Compound	Case	Functional	Remark	Gain in potential energy (at 1.3 fs) [eV]	Gain in potential energy (at 11.6 fs) [eV]	Gain in potential energy (at 22.3 fs) [eV]	Gain in potential energy (at 33 fs) [eV]	Gain in potential energy (at 44.2 fs) [eV]	Gain in potential energy (at 49.4 fs) [eV]
bare Cu(111)	one impact of a neutral 25 eV Xe atom, incident along the normal, aimed at a point 0.1 Å from the highest Cu atom, on a line that passes 0.10 Å from Cu at the top and 1.36 Å from Cu 2.1 Å below the top, slab at 0 K, depths below the host's highest atom, negative above it	r²SCAN molecular dynamics	one trajectory, not a mean	-0.05	-0.07	-0.01	0.55	5.50	9.54